DFT results

A surface O atom (bonded to Hf, and to C of the adsorbate; 0.5 Å above the adsorbate-free surface's top heavy atom) beside reacted CF2 (split into CF (on Hf and O) and F (on Hf)) on bare, unpassivated (-111) surface of the monoclinic polymorph of HfO2 (at a coverage of 0.76/nm²) was studied in r2SCAN on r2SCAN+rVV10 geometries (remark: other products may be lower), where its Bader charge of O (ground state) equals -1.25 e and its Bader charge of O (with the core hole, counting its charge) equals -0.73 e.
A Si–vacancy defect pair (Si_La–v_O) in hexagonal lanthanum oxide (P-3m1) (charge +1, on the O site with 4 La at 2.37 to 2.45 Å, atom: O with 1 Si at 1.74 Å and 3 La at 2.39 to 2.41 Å, 1.7 Å from the defect) was studied in r2SCAN meta-GGA, where its Bader charge of O (ground state) equals -1.53 e and its change in the Bader charge of O (from the perfect crystal) equals -0.17 e.
Within r2SCAN on r2SCAN+rVV10 geometries, a surface O atom (bonded to H and Zr, and to Mg of the adsorbate; 0.5 Å above the adsorbate-free surface's top heavy atom) beside intact adsorbed MgCp2 on surface-hydroxylated m-ZrO2(-111) (4.5 OH_br/nm²) (at a coverage of 0.75/nm²) (remark: partly dissociated, with a bond stretched by over 18%; a bond of the surface opens) is found to have a Bader charge of O (ground state) of -1.35 e and a Bader charge of O (with the core hole, counting its charge) of -0.90 e.